Calculated properties

bare, unpassivated (001) surface of the C54 polymorph of TiSi2, surface Ti atom (bonded to 7 Si, and to N of the adsorbate; level with the adsorbate-free surface's top heavy atom) beside intact adsorbed NH2, surface concentration Γ = 0.64 nm⁻² / r2SCAN ΔSCF on r2SCAN+rVV10 geometries (remark: its lab check passed, but had no case like this; the thin slab distorts; the surface is metastable, as it has a lower form) / core-level Ti 2p3/2 binding-energy shift (relative to the substrate's own line) 0.61 eV / initial-state part of the Ti 2p3/2 shift (relative to the substrate's own line) 0.93 eV / final-state (screening) part of the Ti 2p3/2 shift (relative to the substrate's own line) -0.32 eV
O/TiN(111) (1 ML in bulk-continuation N sites, 1/3 of the O present as OH), surface Ti atom (bonded to 3 O and 3 N; 1.1 Å below the surface's top heavy atom; one of 12 alike) / r2SCAN ΔSCF on r2SCAN+rVV10 geometries (remark: its lab check passed, but had no case like this; an idealized termination) / core-level Ti 2p3/2 binding-energy shift (relative to the substrate's own line) 0.31 eV / initial-state part of the Ti 2p3/2 shift (relative to the substrate's own line) 0.43 eV / final-state (screening) part of the Ti 2p3/2 shift (relative to the substrate's own line) -0.12 eV